DFT results

Task: estimate the GGA-PBE result for LiZnB2 [P-6m2] (at 4 GPa).
Answer: volume 10.0 Å³/atom

Task: estimate the PBE+D3(BJ) result for hexagonal AlVO2Se2 [#187] (at 4 GPa).
Answer: largest spin moment on one atom 0.342 μB

Q: What does PET-OMat-S (machine-learned potential) give for monoclinic cobalt silver aluminum arsenide CoAgAlAs [#6] (-2.25% biaxial strain in the (001) plane)?
A: The volume is 15.4 Å³/atom.

Q: What does GGA-PBE give for monoclinic titanium iridium cobalt silicide TiIrCo2Si4 [#6] (at 12 GPa)?
A: The density of states within about 0.2 eV of the Fermi level is 0.664 states/eV per atom.

Task: estimate the GGA-PBE result for hexagonal cadmium indium gallium oxide Cd2InGaO5 [#194] (+1.6% biaxial strain in the (10-10) plane, other dimensions held).
Answer: mean distance to the nearest neighbour 2.129 Å, shortest distance from O to its first shell of neighbours 1.982 Å and longest distance from O to its first shell of neighbours 2.295 Å

Task: estimate the PET-MAD-S 1.6+D3(BJ) (machine-learned potential) result for rhombohedral ordered Ga0.5Al0.5P0.5Sb0.5 [#160].
Answer: formation energy -0.36 eV/atom

Task: estimate the DFT-LDA result for orthorhombic ordered Sn2.5Ge0.5C2 [#44] (remark: doubtful).
Answer: density of states within about 0.2 eV of the Fermi level 0.084 states/eV per atom

In experiments on TiO2 (P42/mnm), the highest zone-centre phonon is 826 cm⁻¹ (rutile, single crystal, B2g mode).
Q: What does optB86b-vdW give for rutile TiO2 [P42/mnm] (remark: without LO-TO splitting)?
A: The highest zone-center phonon frequency is 793 cm-1.

Q: What does GGA-PBEsol give for HfSiS [P4/nmm] (+2% biaxial strain in the (001) plane)?
A: The strain normal to the (001) plane is -1.069 %.

Task: estimate the rSCAN result for cubic Rb2NaSbCl6 [#225] (on the lattice of Rb2CuSbCl6).
Answer: hole mass (harmonic mean over directions) 1.965 m_e

Q: What does TPSS give for cubic BaTiO3 [Pm-3m] (-1.2% uniaxial strain along [110]) (remark: doubtful)?
A: The hole mass (harmonic mean over directions) is 1.150 m_e.

Task: estimate the revTPSS result for hexagonal ordered Ge1.5Si1.5N4 [#174] (+3% biaxial strain in the (0001) plane, other dimensions held).
Answer: calculated band gap 2.53 eV